Simulation summary

1. a-InGaZnO (In:Ga:Zn = 1:4:1), Ga atom (bonded to 4 O; 3.28 Å from the defect) at an O vacancy holding one H (charge +1; as H on metal; the missing O was bonded to 1 In, 1 Ga and 1 Zn; nearest metals Ga at 1.9 Å, In at 2.2 Å, Zn at 2.2 Å, Ga at 3.4 Å and Ga at 3.6 Å): r2SCAN (remark: such values missed their lab check; a learned potential made the glass) ⁷¹Ga quadrupole coupling constant (C_Q) 17.3 MHz, EFG asymmetry parameter η 0.29
2. amorphous oxide of Ga and Zn in the atomic ratio 2:1, Ga atom (bonded to 5 O at 1.89 to 2.07 Å), melt-quench model no. 5, without defects: LAK on r2SCAN geometries (remark: such values missed their lab check; a learned potential made the glass) ⁷¹Ga quadrupole coupling constant (C_Q) 8.9 MHz
3. amorphous oxide of In and Ga in the atomic ratio 1:2, Ga atom (bonded to 5 O; 2.83 Å from the defect) at an O vacancy (charge 0; the missing O was bonded to 1 In and 2 Ga; nearest metals Ga at 1.2 Å, In at 2.2 Å, Ga at 2.6 Å, Ga at 2.8 Å and Ga at 3.5 Å): r2SCAN (remark: such values missed their lab check; a learned potential made the glass; the sign means little, as η is near 1) ⁷¹Ga quadrupole coupling constant (C_Q) -12.3 MHz, EFG asymmetry parameter η 0.93
4. amorphous Ga-Zn oxide (Ga:Zn = 5:1), Ga atom (bonded to 4 O at 1.79 to 1.91 Å), defect-free, quenched sample 3: r2SCAN with semicore states (remark: such values missed their lab check; a learned potential made the glass) ⁷¹Ga quadrupole coupling constant (C_Q) -25.8 MHz
5. amorphous In-Ga-Zn oxide (In:Ga:Zn = 2:3:1), Ga atom (bonded to 5 O; 3.21 Å from the defect) at an O vacancy holding one H (charge +1; as H on metal; the missing O was bonded to 1 In and 2 Ga; nearest metals Ga at 1.8 Å, In at 1.9 Å, Ga at 2.8 Å, Ga at 3.3 Å and Ga at 3.4 Å): r2SCAN (remark: such values missed their lab check; a learned potential made the glass; the sign means little, as η is near 1) ⁷¹Ga quadrupole coupling constant (C_Q) 8.7 MHz, EFG asymmetry parameter η 0.93
6. amorphous Ga2O3, Ga atom (bonded to 4 O and 1 H; to 5 O without the defect; 2.08 Å from the defect) at an O vacancy holding one H (charge +1; as H on metal; the missing O was bonded to 3 Ga; nearest metals Ga at 1.9 Å, Ga at 2.1 Å, Ga at 2.1 Å, Ga at 3.0 Å and Ga at 3.2 Å): HSE06 on r2SCAN geometries (remark: such values missed their lab check; a learned potential made the glass) ⁷¹Ga quadrupole coupling constant (C_Q) -20.2 MHz
7. amorphous oxide of In and Ga in the atomic ratio 1:5, Ga atom (bonded to 5 O at 1.89 to 2.07 Å), melt-quench model no. 7, without defects: LAK on r2SCAN geometries (remark: such values missed their lab check; a learned potential made the glass; the sign means little, as η is near 1) ⁷¹Ga quadrupole coupling constant (C_Q) -10.3 MHz
8. a-InGaZnO (In:Ga:Zn = 3:2:1), Ga atom (bonded to 6 O; to 5 O without the defect; 2.46 Å from the defect) at interstitial H (charge -1; as a hydroxyl; nearest metals Zn at 2.4 Å, Ga at 2.4 Å, Ga at 2.5 Å, Ga at 2.7 Å and In at 2.9 Å): HSE06 on r2SCAN geometries (remark: such values missed their lab check; a learned potential made the glass; metals trap two of the electrons, and in HSE06 such forms are almost never as stable as charge +1; includes a lasting rearrangement of the glass) ⁷¹Ga quadrupole coupling constant (C_Q) 4.2 MHz